strontium indium uranium chloride (SrIn₂UCl₈) (Pmmm) / r2SCAN+rVV10 / V/N 28.6 Å^3/atom